AlSrNaH6 in F-43m was studied in DFT-r2SCAN, where its formation energy equals -0.39 eV/atom.
Pd2SrBa4 in Ima2 was studied in DFT-r2SCAN, where its formation energy equals -0.33 eV/atom.
BaVS3 in Cc was studied in DFT-r2SCAN, where its formation energy equals -1.67 eV/atom.
Within DFT-r2SCAN, ZnK4F6 in R-3c is found to have a formation energy of -2.88 eV/atom.
Within r²SCAN+rVV10, CmBr3·6H2O in P2/c is found to have a formation energy of -1.29 eV/atom.
Within DFT-r2SCAN, Ni12YB6 in R-3m is found to have a formation energy of -0.40 eV/atom.
BiBa2Li2P in P-6m2 was studied in r²SCAN+rVV10, where its formation energy equals -1.04 eV/atom.
Within DFT-r2SCAN, Rh4RuSc5 in P4/mmm is found to have a formation energy of -0.99 eV/atom.
Within DFT-r2SCAN, LaGe in Cmcm is found to have a formation energy of -0.94 eV/atom.
Within r²SCAN+rVV10, BaBi2CuS4 in Cmcm is found to have a formation energy of -0.84 eV/atom.
YPd2Zn3 in P6/mmm was studied in DFT-r2SCAN, where its formation energy equals -0.67 eV/atom.
Within DFT-r2SCAN, In11Ni6Pr5 in Cmmm is found to have a formation energy of -0.49 eV/atom.
Within r²SCAN+U, U2Cm3O10 in Cm is found to have a formation energy of -3.58 eV/atom.
CsTmSeO3Cl2 in P2_1/c was studied in DFT-r2SCAN, where its formation energy equals -2.26 eV/atom.
Within DFT-r2SCAN, AuPtZrMg in F-43m is found to have a formation energy of -0.82 eV/atom.
TaMn2Se6 in C2/m was studied in r²SCAN+rVV10, where its formation energy equals -0.75 eV/atom.
Within r²SCAN+rVV10, SnAlSe in R-3m is found to have a formation energy of -0.38 eV/atom.
Within r²SCAN+rVV10, PaHg2RbBr6 in P2_1/c is found to have a formation energy of -1.29 eV/atom.
Within r²SCAN+rVV10, Rb2AgBrCl6 in I4/mmm is found to have a formation energy of -1.14 eV/atom.
CoF3 in I4/mcm was studied in r²SCAN+U, where its formation energy equals -2.11 eV/atom. In the lab, CoF3 (R-3c) shows a formation enthalpy of -185 kcal/mol (298 K).
Within DFT-r2SCAN, AlGa2Au4Y in R-3m is found to have a formation energy of -0.48 eV/atom.
Al3Ga4InLa2 in P-4m2 was studied in DFT-r2SCAN, where its formation energy equals -0.48 eV/atom.
Within r²SCAN+rVV10, Bi2K3Rb3 in P3m1 is found to have a formation energy of -0.48 eV/atom.
Pb2MnSbO8 in C2/m was studied in DFT-r2SCAN, where its formation energy equals -1.35 eV/atom.
Cs3Br2F in Cmcm was studied in r²SCAN+rVV10, where its formation energy equals -2.30 eV/atom.
Within r²SCAN+rVV10, NH4Al(CO3)(OH)2 in Pnma is found to have a formation energy of -1.43 eV/atom.
TiTaB2 in Amm2 was studied in DFT-r2SCAN, where its formation energy equals -0.91 eV/atom.
NaMnS2O8 in C2/m was studied in r²SCAN+U, where its formation energy equals -1.80 eV/atom.
Within DFT-r2SCAN, GaRhCu2 in P4/mmm is found to have a formation energy of -0.33 eV/atom.
C5H3NO5 in C2/c was studied in r²SCAN+rVV10, where its formation energy equals -0.42 eV/atom.
Ta2Rb3BS11 in Cc was studied in r²SCAN+rVV10, where its formation energy equals -1.04 eV/atom.
Nb8AuSe20 in C2/m was studied in r²SCAN+rVV10, where its formation energy equals -0.86 eV/atom.